Computed values

Calculations on RhMn [R-3m] with PBEsol (remark: not the ground state; doubtful; without LO-TO splitting) yield a highest-frequency Γ mode without LO–TO splitting of 300 cm-1.